{"formula": "clean W(110) surface", "case": "HfCl4 adsorbed on a full inhibitor layer of iodoethane (bound by EtI → C2H4* + I* + ½ H2; 2.7 per nm²), slab cell with a surface area of 1.48 nm²", "xc": "r2SCAN+rVV10", "remark": "not checked against measurements", "molecular adsorption energy (negative if bound) [eV]": -0.56}
{"formula": "TiSi2(131) surface step SiBr2Cl(ad) → SiBr2(ad) + Cl(ad) (Strukturbericht C54, Si/Ti-terminated, cell edges a < b < c)", "xc": "harmonic transition-state theory on RPBE//rev-vdW-DF2", "remark": "a reactant or product has no intact minimum; further bonds break past the saddle", "log10 of the forward rate constant in s⁻¹ (200 °C)": 11.7, "log10 of the forward rate constant in s⁻¹ (300 °C)": 11.9, "log10 of the forward rate constant in s⁻¹ (400 °C)": 12.0}
{"formula": "the reaction H2O* + Cl* → HCl* + OH* on Co(0001)", "xc": "harmonic transition-state theory on r2SCAN+rVV10//rev-vdW-DF2", "remark": "the same calculation in rev-vdW-DF2 missed its lab check on barriers", "log10 of the forward rate constant in s⁻¹ (200 °C, per site at unit coverages)": 1.5, "log10 of the forward rate constant in s⁻¹ (300 °C, per site at unit coverages)": 3.6, "log10 of the forward rate constant in s⁻¹ (400 °C, per site at unit coverages)": 5.0, "log10 of the backward rate constant in s⁻¹ (300 °C, per site at unit coverages)": 12.2}
{"formula": "a single Ru adatom on two layers of pseudomorphic Cu on Ir(111)", "xc": "r2SCAN+rVV10", "remark": "the added element's arrangement is assumed", "energy in the hcp hollow less that in the fcc hollow [eV]": -0.253}